DFT results

- monoclinic Al11AuMg17 [Cm]: r²SCAN average partial charge on magnesium by Bader partitioning 1.39 e, average partial charge on gold by Bader partitioning -3.53 e, average partial charge on aluminum by Bader partitioning -1.82 e
- tetragonal Cu3NaRb4F12 [I4/mmm]: r²SCAN average partial charge on rubidium by Bader partitioning 0.90 e, average partial charge on sodium by Bader partitioning 0.91 e, average partial charge on copper by Bader partitioning 1.53 e, average partial charge on fluorine by Bader partitioning -0.76 e
- Ag9In2Sn [P4/mmm]: r²SCAN average partial charge on silver by Bader partitioning -0.12 e, average partial charge on indium by Bader partitioning 0.44 e, average partial charge on tin by Bader partitioning 0.25 e
- trigonal Mn2LiRb3Br8 [P-3m1]: r²SCAN+U+rVV10 average partial charge on rubidium by Bader partitioning 0.87 e, average partial charge on lithium by Bader partitioning 0.91 e, average partial charge on manganese by Bader partitioning 1.30 e, average partial charge on bromine by Bader partitioning -0.77 e